Ga2Nb3Zr3 (space group Pmm2, #25), in the unit cell of Ta3Nb3Ga2
functional: WC
density of states within about 0.2 eV of the Fermi energy: 1.179 states/eV per atom

TiTaSe4 (space group P-6m2, #187)
functional: vdW-DF-cx
density of states within about 0.2 eV of the Fermi energy: 0.657 states/eV per atom

RuIr (space group P-6m2), -3% biaxial strain in the (0001) plane
functional: GGA-PBEsol
density of states within about 0.2 eV of the Fermi energy: 0.880 states/eV per atom
average v_F: 5.972 10⁵ m/s
strain energy: 67.85 meV per atom
average in-plane stress (tensile positive): -28.06 GPa

TiNb3Li4 (space group Im-3m), -3% biaxial strain in the (111) plane
functional: GGA-PBE
density of states within about 0.2 eV of the Fermi energy: 0.511 states/eV per atom
strain energy: 14.70 meV per atom
average in-plane stress (tensile positive): -5.051 GPa

ZrHfBa2Te6 (space group P-3m1, #164), pressurized to 3 GPa
functional: RPBE
density of states within about 0.2 eV of the Fermi energy: 0.383 states/eV per atom

PtCo4Fe5 (space group P4/mmm, #123)
functional: r²SCAN
density of states within about 0.2 eV of the Fermi energy: 0.463 states/eV per atom
spin polarisation near the Fermi level: -44.40 %
largest local magnetic moment (spin contribution): 3.187 μB

CaF2-type CoSi2
functional: rSCAN
density of states within about 0.2 eV of the Fermi energy: 0.320 states/eV per atom
average v_F: 7.970 10⁵ m/s

GaCuO2 (space group P3m1, #156)
functional: GGA-PBE
density of states within about 0.2 eV of the Fermi energy: 0.414 states/eV per atom
average v_F: 1.437 10⁵ m/s
spin polarisation near the Fermi level: -26.48 %
largest local magnetic moment (spin contribution): 0.143 μB

Ni2CoSi6 (space group I4/mmm, #139), (110) in-plane biaxial strain of +0.5%
functional: r²SCAN
density of states within about 0.2 eV of the Fermi energy: 0.140 states/eV per atom

hcp Cs
functional: r²SCAN
density of states within about 0.2 eV of the Fermi energy: 1.149 states/eV per atom
average v_F: 6.042 10⁵ m/s
total energy with respect to the body-centered cubic phase: 5.14 meV per atom

MoSnSe4 (space group P3m1, #156), in the unit cell of SnMoS4
functional: r²SCAN
remark: doubtful
density of states within about 0.2 eV of the Fermi energy: 0.170 states/eV per atom

PdPtSbNa (space group P3m1), on the lattice of PdPtSbBi
functional: GGA-PBE
density of states within about 0.2 eV of the Fermi energy: 0.557 states/eV per atom
average v_F: 4.774 10⁵ m/s